DFT (PBEsol) run on (110) tetragonal Ti2NbN3 surface in I4/mmm, 4.3 Å thick film finished: specific surface energy = 1.4 J m⁻²
DFT (PBEsol) run on monoclinic MgZn5O6 in Cm, Cu_i^×, simulation box of 36 atoms finished: maximum host-atom displacement Δr_max = 1.072 Å
DFT (PBE) run on tetragonal HfSiO4 (hafnium silicate) in I41/amd, (110)-oriented surface, 7.0 Å thick film finished: electron affinity (EA) = 3.6 eV
PET-OMat-S+D3(BJ) (machine-learned potential) run on rhombohedral MnBiSbTe4 in R3m, two-dimensional (2D) nanosheet, 2-layer-thick film finished: cleavage energy Ecl = 0.4 J m⁻²
DFT (PBEsol) run on orthorhombic Ta2O5 (tantalum pentoxide) in Cmmm, (010)-oriented surface, 13.0 Å thick film finished: VBM depth below vacuum = 5.6 eV
AM05 run on orthorhombic ordered Ge0.25Si0.75 in Pmn21, Si_i^×, (001)-oriented, in-plane biaxial strain of +1.5%, supercell size 32 atoms finished: theoretical energy gap between occupied and unoccupied states = 0.000 eV
r2SCAN meta-GGA run on monoclinic W2MoSi4Ge2 in C2 (remark: doubtful: it includes the strain energy of another functional's geometry) finished: E_f = -0.1 eV atom⁻¹
DFT (PBE) run on cubic BaSrNb2O6 in Fm-3m, Ba_i^×, simulation box of 30 atoms finished: maximum host-atom displacement Δr_max = 1.906 Å
DFT (PBEsol) run on (010) orthorhombic BGaAlP3 surface in Imm2, 5.4 Å thick film finished: average nearest-neighbor distance = 2.164 Å, film thickness t from the outermost nuclear positions = 4.273 Å, minimum distance between any two atoms = 1.934 Å
PBE0@PBE run on (11-20) hexagonal diamond silicon surface, 11.5 Å film with H-terminated surfaces finished: theoretical band gap = 2.4 eV [experimental value: bulk Si (4H, P63/mmc): optical gap 1.2 eV (single crystal)]
r2SCAN meta-GGA run on hexagonal TaMoSe4 in P-6m2, Se_Mo^×, simulation box of 24 atoms finished: electronic density of states near the Fermi level (within about 0.4 eV) = 0.504 states/eV per atom
r2SCAN meta-GGA run on (001) orthorhombic NbPS surface in Immm, 18.0 Å thick film (remark: doubtful: it includes the strain energy of another functional's geometry) finished: specific surface energy = 1.3 J m⁻²
WC run on hcp Ru in P63/mmc, (0001) surface, 17.0 Å film (remark: doubtful: it includes the strain energy of another functional's geometry) finished: specific surface energy = 3.0 J m⁻²
PW91 run on AlBN2 in P3m1 finished: theoretical smallest direct gap = 5.066 eV
PET-OMAD-S (machine-learned potential) run on Si3GeSn2 in P3m1 finished: E_f = 0.1 eV atom⁻¹
EAM (force field) run on Fe7WNi2 in Amm2 (remark: doubtful: it relaxed to a cell whose proportions differ from the given one's by over 8%) finished: volume per atom = 12 Å³ per atom
DFT (PBE) run on rhombohedral GeSi3C3Sn in R3m finished: electronic density of states near the Fermi level (within about 0.2 eV) = 0.124 states/eV per atom
DFT (PBE) run on ordered Sn0.5Ge0.5Se, two-dimensional (2D) nanosheet (remark: doubtful) finished: electron affinity (EA) = 3.3 eV
r2SCAN meta-GGA run on HfTi3Si3Ge in Pm finished: electronic density of states near the Fermi level (within about 0.4 eV) = 0.359 states/eV per atom
r2SCAN+rVV10 run on GeBi3SbSe7 in P3m1, neutral Sb-on-Se antisite (site 5 of 7), 36-atom cell, from the pure elements finished: defect formation energy = 1.7 eV
LAK run on rhombohedral SnSb2Te4 in R-3m (remark: doubtful: it includes the strain energy of another functional's geometry) finished: E_f = -0.1 eV atom⁻¹ [experimental value: formation enthalpy -140.4 kJ/mol (298 K, EMF)]
DFT-LDA run on (10-10) trigonal HfZr2N3 surface in P-3m1, 11.1 Å thick film (remark: doubtful: it includes the strain energy of another functional's geometry) finished: specific surface energy = 3.1 J m⁻²
DFT-LDA run on VMo3Te8 in Pm, P substituting for Te (site 4 of 8), 1 in 16 finished: electronic density of states near the Fermi level (within about 0.4 eV) = 0.435 states/eV per atom
DFT (PBEsol) run on Li3Ga2 in R-3m, neutral C interstitial, 35-atom cell, Ga-rich (remark: doubtful) finished: defect formation energy = 3.1 eV